Calculated properties

Q: What does r²SCAN give for Li3BiMg2O6 (C2/m)?
A: The m_e* at 9° from the (100) plane normal is 0.59 m₀, the electron effective mass along b is 0.60 m₀ and the m_e* at 9° from c is 0.89 m₀.

Task: estimate the r²SCAN result for Sc2HfNiIr2Al3 (Amm2).
Answer: modulus of rigidity (G) 42.0 GPa, Young's modulus (Y) 115 GPa, ν 0.37, theoretical density 8.86 g/cm3, B 146 GPa and universal anisotropy factor A_U 3.0

Task: estimate the HSE result for Ce2AlTaN5 (Cmc21).
Answer: calculated bandgap 0.0 eV

Task: estimate the r²SCAN result for YMo2Ga2 (I4/mmm).
Answer: 4d orbital population per Y atom (occupied states) 2.1, normalized first moment of the occupied Y 4d projected density of states about E_F -2.47 eV, 4d orbital population per Mo atom (occupied states) 5.3, normalized first moment of the occupied Mo 4d projected density of states about E_F -2.37 eV, 4s orbital population per Ga atom (occupied states) 1.0 and normalized first moment of the occupied Ga 4s projected density of states about E_F -7.31 eV

Task: estimate the r2SCAN+U result for Mn3Sb(PO4)4 (Pm).
Answer: mean atomic volume 12 Å^3/atom

Task: estimate the r²SCAN result for Co3RuAl4 (P4/mmm).
Answer: 3d orbital population per Co atom (occupied states) 8.1, normalized first moment of the occupied Co 3d projected density of states about E_F -1.84 eV, 4d orbital population per Ru atom (occupied states) 7.7, normalized first moment of the occupied Ru 4d projected density of states about E_F -2.30 eV, 3p orbital population per Al atom (occupied states) 2.2 and normalized first moment of the occupied Al 3p projected density of states about E_F -4.15 eV

Task: estimate the r²SCAN result for Y3InO (P4/nmm).
Answer: compression modulus 75 GPa

Task: estimate the r²SCAN result for CoRuP (P4/nmm).
Answer: optical absorption per unit volume of a small spherical particle in water between 400 and 700 nm 11 μm²/μm³ and optical absorption per unit volume of a small spherical particle in water between 700 and 1350 nm 2.5 μm²/μm³